| Formula | Symmetry | measured | Method | Remark | Result |
|---|---|---|---|---|---|
| Co$_2$MgO$_3$ | C2/m, monoclinic | - | r2SCAN+U | - | site magnetic moment (max.) 2.61 μB; saturation magnetisation μ_0M_s 0.61 T; magnetic energy difference ΔE = E$_{other}$ − E$_{FM}$ (lowest-energy other order) -37 meV per magnetic atom |
| CaDyV2O6 | P-1 | - | r2SCAN+U | 4f moments left out; the magnetic order is undecided | site magnetic moment (max.) 1.40 μB; saturation magnetisation μ_0M_s 0.00 T; magnetic energy difference ΔE = E$_{other}$ − E$_{FM}$ (lowest-energy other order) -1 meV per magnetic atom |
| inverse spinel Mn2FeO4 | Imma | Mn2FeO4 (spinel): saturation moment per atom 0.221 μB | PBE+U | - | site magnetic moment (max.) 3.96 μB; saturation magnetisation μ_0M_s 0.00 T; magnetic energy difference ΔE = E$_{other}$ − E$_{FM}$ (lowest-energy other order) -100 meV per magnetic atom |
| BaMnNa$_2$O$_8$P$_2$ | P$\bar{3}$m1, trigonal | - | r2SCAN+U | the magnetic order is undecided | site magnetic moment (max.) 4.27 μB; saturation magnetisation μ_0M_s 0.00 T; magnetic energy difference ΔE = E$_{other}$ − E$_{FM}$ (lowest-energy other order) -2 meV per magnetic atom |
| Sr3MnN3H | P21/m | - | r2SCAN meta-GGA | - | site magnetic moment (max.) 0.75 μB; saturation magnetisation μ_0M_s 0.00 T; magnetic energy difference ΔE = E$_{other}$ − E$_{FM}$ (lowest-energy other order) -7.6 meV per magnetic atom |
| Cr$_3$F$_7$ | C2/m, monoclinic | - | r2SCAN+U | - | site magnetic moment (max.) 2.92 μB; saturation magnetisation μ_0M_s 0.00 T; magnetic energy difference ΔE = E$_{other}$ − E$_{FM}$ (lowest-energy other order) -71.4 meV per magnetic atom |
| GdBrF | R3m | - | r2SCAN+rVV10 | the magnetic order is undecided | site magnetic moment (max.) 7.11 μB; saturation magnetisation μ_0M_s 0.00 T; magnetic energy difference ΔE = E$_{other}$ − E$_{FM}$ (lowest-energy other order) 0.0 meV per magnetic atom |
| MgMnSi2O6 | C2/c | - | r2SCAN+U | - | site magnetic moment (max.) 4.20 μB; saturation magnetisation μ_0M_s 0.00 T; magnetic energy difference ΔE = E$_{other}$ − E$_{FM}$ (lowest-energy other order) -4 meV per magnetic atom |
| CdCrO$_3$ | Pnma, orthorhombic | - | r2SCAN+U | - | site magnetic moment (max.) 1.71 μB; saturation magnetisation μ_0M_s 0.00 T; magnetic energy difference ΔE = E$_{other}$ − E$_{FM}$ (lowest-energy other order) -11 meV per magnetic atom |
| ClSeV | I$\bar{4}$m2, tetragonal | - | r2SCAN meta-GGA | - | site magnetic moment (max.) 1.85 μB; saturation magnetisation μ_0M_s 0.36 T; magnetic energy difference ΔE = E$_{other}$ − E$_{FM}$ (lowest-energy other order) 2 meV per magnetic atom |
| F$_6$NiPb | R$\bar{3}$, rhombohedral | - | r2SCAN+U | - | site magnetic moment (max.) 1.75 μB; saturation magnetisation μ_0M_s 0.00 T; magnetic energy difference ΔE = E$_{other}$ − E$_{FM}$ (lowest-energy other order) -3 meV per magnetic atom |
| Cr$_7$O$_{24}$V$_5$ | P1, triclinic | - | r2SCAN+U | - | site magnetic moment (max.) 2.33 μB; saturation magnetisation μ_0M_s 0.63 T; magnetic energy difference ΔE = E$_{other}$ − E$_{FM}$ (lowest-energy other order) 6.4 meV per magnetic atom |
| inverse spinel Al$_2$NiO$_4$ | Imma, orthorhombic | - | r2SCAN+rVV10 | - | site magnetic moment (max.) 1.63 μB; saturation magnetisation μ_0M_s 0.00 T; magnetic energy difference ΔE = E$_{other}$ − E$_{FM}$ (lowest-energy other order) -11 meV per magnetic atom |
| CrSe$_2$Tl | R3m, rhombohedral | - | r2SCAN meta-GGA | - | site magnetic moment (max.) 2.98 μB; saturation magnetisation μ_0M_s 0.37 T; abs(P(E$_F$)) 77 %; magnetic energy difference ΔE = E$_{other}$ − E$_{FM}$ (lowest-energy other order) 2 meV per magnetic atom |
| Cs4Rb3Ni2F11 | I4mm | - | r2SCAN+U | - | site magnetic moment (max.) 1.74 μB; saturation magnetisation μ_0M_s 0.00 T |
| Li$_2$Mn$_3$Te$_4$ | C2/m, monoclinic | - | r2SCAN+rVV10 | - | site magnetic moment (max.) 4.51 μB; saturation magnetisation μ_0M_s 0.00 T; magnetic energy difference ΔE = E$_{other}$ − E$_{FM}$ (lowest-energy other order) -191 meV per magnetic atom |